compound, symmetry, functional, DOS at the Fermi level [per eV per atom]
Mo5B3, I4/mcm, r²SCAN, 0.48
Ba2PdBi3, No. 25, r2SCAN+rVV10, 0.37
Ca2Pd3As3, Immm, r²SCAN, 0.32
K5Bi2F12, No. 12, r²SCAN, 0.21
IrTeSe2, No. 1, r²SCAN, 0.030
La3Co3Sb, No. 11, r²SCAN, 0.66
YSc2Rh9, No. 166, r²SCAN, 0.91
manganese monogermanide (MnGe), No. 191, r²SCAN, 0.30
Ca3LaAu2, No. 26, r²SCAN, 0.63
TaCoNiGa, No. 216, r²SCAN, 0.44
V2FePt3, No. 65, r²SCAN, 0.59
V3Co4B7, Cmcm, r²SCAN, 0.55
Ca2AgSn2, No. 127, r²SCAN, 0.33
Pt3Cu4, No. 146, r²SCAN, 0.53
La3PtIn, No. 12, r²SCAN, 0.82
SrCa2PuTe4, No. 10, r2SCAN+rVV10, 0.26
Mg3In4Sn, No. 12, r²SCAN, 0.44
ZrRhGe, Pnma, r²SCAN, 0.62
BaPd2SnSb, No. 129, r²SCAN, 0.51
W3Mo5, No. 25, r²SCAN, 0.51
Ti3Bi, No. 63, r²SCAN, 0.68
ZrNiZn2, No. 59, r²SCAN, 0.57
orthorhombic PtSi, Pnma, r²SCAN, 0.22
SrRu3O12, No. 161, r²SCAN, 0.62